| Crystal | Symmetry | Case | measured | Functional | Computed band-gap energy [eV] |
|---|---|---|---|---|---|
| CaMnBi2 | I-4m2 | +3% uniaxial strain along [100] | unstrained CaMnBi2 (P4/nmm): band gap = 0 eV (a metal, no gap) | DFT (PBE) | 0.0 |